DFT results

We ran HSE on the (100) surface of Y₂Ge₅ [No. 59] (3.9 Å film) and found that its theoretical band gap Eg is 0.0 eV.
When a neutral arsenic monovacancy (site 2 of 5) in In₈P₃As₅ [No. 156] (48-atom cell, from the pure elements) is calculated with GGA-PBEsol (remark: doubtful), the formation energy E_f is 2.1 eV.
We ran GGA-PBEsol on the (101̄0) surface of LaNiAl₄Ge₂ [No. 166] (5.9 Å film) and found that its work function φ is 4.1 eV.
We ran GGA-PBEsol on WCo₅Al₄ [No. 123] and found that its electronic density of states near the Fermi level (within about 0.2 eV) is 0.474 states/eV per atom, its G_VRH is 131.6 GPa, its aggregate Young's modulus Y (VRH) is 328.2 GPa, its stiffness matrix element C11 is 369.4 GPa, its stiffness matrix element C12 is 134.9 GPa and its stiffness matrix element C13 is 154.4 GPa.
We ran GGA-PBEsol on the (100) surface of MgMnSi [No. 129] (3.8 Å film) and found that its surface energy σ is 1.7 J/m².
When the (110) surface of CrTi₂Te₄ [No. 12] (3.6 Å film) is calculated with r²SCAN (remark: doubtful: it includes the strain energy of another functional's geometry), the surface energy σ is 0.3 J/m².
When Mg₂Al₂Se₃Te₂ [No. 164] is calculated with r2SCAN+D4, the theoretical smallest direct gap is 2.623 eV.
We ran r2SCAN+D3(BJ) on Ta₂Mo₂SSe₆I [No. 6] (close pair) and found that its binding energy Eb of the defect pair (negative for attraction) is 0.202 eV.
We ran r²SCAN on chlorine-site sulfur in Fr₂ScAgCl₆ [No. 139] (1 in 18) and found that its lattice parameter a is 7.497 angstrom, its c-axis lattice parameter is 10.43 angstrom, its doped-site bond distance d_avg, averaged over the 2 nearest neighbours is 2.512 angstrom and its relative variation of the volume per atom is 0.196 %.
When the (100) surface of YWN3 [Ama2] (5.6 Å film) is calculated with HSEsol, the E_vac − E_CBM is 2.3 eV.
When a two-dimensional structure of stibnite (diantimony trisulfide) (1 layer) is calculated with HSE06@PBE, the E_vac − E_CBM is 3.9 eV.
We ran r²SCAN on ruthenium-site iridium in Sr₂CaRuO₆ [No. 14] (1 in 4) and found that its lattice parameter a is 5.740 angstrom, its length of lattice vector b is 5.841 angstrom, its c-axis lattice parameter is 9.941 angstrom, its doped-site bond distance d_avg, averaged over the 6 nearest neighbours is 1.923 angstrom and its relative variation of the volume per atom is 0.289 %.